Computed values

(10-10) Ti6Ga2As surface (space group No. 189), 12.1 Å slab
functional: r2SCAN
mean distance to the nearest neighbour: 2.615 Å
distance between the film's outermost nuclei: 10.48 Å
shortest distance between two atoms: 2.532 Å

Sc5SiSe2S2 (space group C2/m)
functional: r2SCAN
density of states within about 0.4 eV of the Fermi level: 0.441 states/eV per atom
shear modulus (Hill average): 57.70 GPa
Young's modulus (Hill average): 142.6 GPa
energy of mixing from Sc5SiSe4 and Sc5SiS4 in the I4/m structure: 9.850 meV/atom
Poisson's ratio (Hill average): 0.235
longitudinal speed of sound in a polycrystal: 6.403 km/s